First-principles data

orthorhombic HfPbSi2O8 (No. 44) (pressure: 5 GPa) was studied in PBEsol, where its volume per atom equals 10.2 Å³/atom.
Within PBE, orthorhombic CSi3 (No. 42) is found to have an incompressibility of 117 GPa.